First-principles data

| compound | space group | theory | result |
|---|---|---|---|
| CaY3Zr2N6 | C2/m | DFT (r2SCAN) | magnitude of e²qQ/h at the Zr site 16.6 MHz; position of the highest-frequency peak in the zirconium NQR spectrum 4.85 MHz |
| C18H30O2 | P-1 | r²SCAN+rVV10 | electron m* at 6° relative to [1−11] 2.0 m0; electron effective mass at 26° from the normal to the ac plane 2.9 m0; electron m* at 17° relative to [10−1] 5.6 m0 |
| Ti5Fe6Al | Immm | DFT (r2SCAN) | total magnetic moment per atom 0.0 μB per atom |
| ordered RbGdTe1.5S0.5 | P3m1 | r²SCAN+rVV10 | S-site V_zz -1.30 ×10²¹ V/m²; quadrupole asymmetry parameter for sulfur 0.02; magnitude of e²qQ/h at the S site 2.19 MHz; position of the highest-frequency peak in the sulfur NQR spectrum 1.09 MHz |